Calculations on HfW$_3$O$_8$ [#156] with r2SCAN+U yield a magnetic moment of 0.00 μB/atom.
With r2SCAN+U, we obtain for monoclinic sodium nickel oxide a magnetic moment of 0.00 μB/atom.
Calculations on 1T-hafnium disulfide [#164] with vdW-DF-cx yield a magnetic moment of 0.00 μB/atom.
With PBEsol, we obtain for YNb$_5$C$_6$ [#12] a magnetic moment of 0.00 μB/atom.
Calculations on Sn$_4$GeSbI [#119] with r2SCANh yield a magnetic moment of 0.00 μB/atom.
Calculations on ZnGe$_4$Te$_5$ [#156] with r2SCAN+rVV10 yield a magnetic moment of 0.00 μB/atom.
With r2SCAN, we obtain for K$_2$C$_6$(CN) [#156] a magnetic moment of 0.00 μB/atom.
Calculations on tetragonal indium sulfide with HSE06 yield a magnetic moment of 0.00 μB/atom.
Calculations on Y$_2$CrO$_6$ [#134] with r2SCAN yield a magnetic moment of 0.00 μB/atom.
With HSE06, we obtain for NaGa$_3$N$_3$H [#36] a magnetic moment of 0.00 μB/atom.
Calculations on La3GeSe2 [Immm] with r2SCAN+rVV10 yield a magnetic moment of 0.00 μB/atom.
Calculations on CoNi$_2$ [#62] with r2SCAN yield a magnetic moment of 1.11 μB/atom.
Calculations on Li$_2$TaNbRh$_2$In$_2$ [#115] with HSEsol yield a magnetic moment of 0.00 μB/atom.
With r2SCAN, we obtain for TaMoNiB$_2$ [#44] a magnetic moment of 0.00 μB/atom.
With r2SCAN, we obtain for Ba$_3$Lu$_2$Y$_2$O$_9$ [#146] a magnetic moment of 0.00 μB/atom.
With r2SCAN+rVV10, we obtain for HgCdSe$_2$ [#115] a magnetic moment of 0.00 μB/atom.
With r2SCAN, we obtain for CaHfNi$_2$Sb$_2$ [#122] a magnetic moment of 0.00 μB/atom.
With r2SCAN, we obtain for cubic perovskite BaNbO3 [Pm-3m] a magnetic moment of 0.00 μB/atom.
Calculations on ScSeBr [#59] with r2SCAN+rVV10 yield a magnetic moment of 0.00 μB/atom.
Calculations on GaTi$_3$N$_2$ [#194] with r2SCAN yield a magnetic moment of 0.00 μB/atom.
With r2SCAN+U, we obtain for iron(III) niobate [#14] a magnetic moment of 0.00 μB/atom.
With r2SCAN, we obtain for Zn$_2$AsN$_3$ [#36] a magnetic moment of 0.00 μB/atom.
Calculations on CuCd [#221] with r2SCAN+rVV10 yield a magnetic moment of 0.00 μB/atom.
With r2SCAN+rVV10, we obtain for Ag$_2$PtRh$_6$Ir$_3$Sb$_9$Te$_{15}$ [#143] a magnetic moment of 0.00 μB/atom.
With r2SCAN, we obtain for ErNi6Si4 [No. 187] (remark: 4f moments left out) a magnetic moment of 0.00 μB/atom.
Calculations on Ba$_3$PdO$_4$ [#71] with r2SCAN+rVV10 yield a magnetic moment of 0.00 μB/atom.
Calculations on Sc3B3N [C2/m] with PBEsol yield a magnetic moment of 0.00 μB/atom.
With r2SCAN+rVV10, we obtain for Ca2ZnSb2O8 [C2/m] a magnetic moment of 0.00 μB/atom.
Calculations on Ba$_2$LaTaO$_6$ [#14] with HSE06 yield a magnetic moment of 0.00 μB/atom.
Calculations on Pa$_3$Ir$_3$Sb$_4$ [#220] with r2SCAN yield a magnetic moment of 0.00 μB/atom.
With HSE06+D3, we obtain for Na$_2$Li$_2$SrBi$_2$ [#166] a magnetic moment of 0.00 μB/atom.
Calculations on Zr$_3$C$_2$Cl$_2$ [#186] with r2SCAN yield a magnetic moment of 0.00 μB/atom.